With DFT (r2SCAN), we obtain for Ba3CaO4 (Cmmm, #65) a ΘD (elastic) of 336.9 K.

With DFT (r2SCAN), we obtain for VCu (P4/mmm, #123) a ΘD (elastic) of 390.9 K.

With DFT (PBEsol), we obtain for Hf3NiP (Cmcm, #63) a ΘD (elastic) of 291.8 K.

With DFT (r2SCAN), we obtain for SrPd3B (Imma) a ΘD (elastic) of 275.1 K.

Calculations on Al2SSe2 (Cc) with DFT (PBEsol) yield a ΘD (elastic) of 289.4 K.

With DFT (r2SCAN), we obtain for Hg3SnPb2As3Sb3 (Cm, #8) a ΘD (elastic) of 146.7 K.

Experimentally, PbMoO4 (scheelite, I41/a) has a Debye temperature of 190 K (from elastic constants). With DFT (r2SCAN), we obtain for PbMoO4 (I41/amd, #141) a ΘD (elastic) of 224.4 K.

Calculations on Li2Ba7Sn2P12O40 (P-1, #2) with DFT (PBEsol) yield a ΘD (elastic) of 288.0 K.

Experiment gives Li (phase not stated) a Debye temperature of 344 K (limit as T approaches 0 K). With hybrid DFT (HSE06), we obtain for Li (I4/mmm, #139) a ΘD (elastic) of 368.4 K.

Calculations on MoWC2 (P-6m2, #187) with DFT (r2SCAN) yield a ΘD (elastic) of 720.1 K.

Calculations on alpha-P3N5 (C2/c, #15) with DFT (PBEsol) yield a ΘD (elastic) of 796.9 K.

Calculations on Ti5Ga3 (Cmmm, #65) with DFT (r2SCAN) yield a ΘD (elastic) of 392.6 K.

Calculations on Cs2CeI6 (P-3m1, #164) with DFT (PBEsol) yield a ΘD (elastic) of 84.31 K.

Calculations on MgAg2MoSe4 (I-4, #82) with DFT (r2SCAN) (remark: not the ground state) yield a ΘD (elastic) of 171.2 K.

Calculations on Ti3VSiC2 (Cmcm, #63) with DFT (PBEsol) yield a ΘD (elastic) of 739.5 K.

Calculations on NiCu5 (Cmmm) (at 5 GPa) with DFT (PBEsol) yield a ΘD (elastic) of 411.7 K.

Calculations on Sr2MgAl3 (Cm, #8) with DFT (r2SCAN) yield a ΘD (elastic) of 341.6 K.

Calculations on BeHg2ZnTe4 (P-4m2, #115) with DFT (r2SCAN) yield a ΘD (elastic) of 184.7 K.

Calculations on ScHfP2 (R-3m) with DFT (PBEsol) yield a ΘD (elastic) of 438.3 K.

Calculations on Cr5Ni3 (Cmmm, #65) with DFT (PBEsol) yield a ΘD (elastic) of 515.3 K.

With PET-OMat-S (machine-learned potential), we obtain for MnNi5 (Imm2, #44) (remark: not the ground state) a ΘD (elastic) of 436.5 K.

With DFT (PBEsol), we obtain for VAs2 (I4/mmm, #139) a ΘD (elastic) of 419.1 K.

Calculations on LaRuC2 (Amm2, #38) with PET-OMAD-S (machine-learned potential) yield a ΘD (elastic) of 317.4 K.

Calculations on VAu (P4/mmm, #123) with optPBE-vdW (remark: not the ground state; doubtful) yield a ΘD (elastic) of 272.2 K.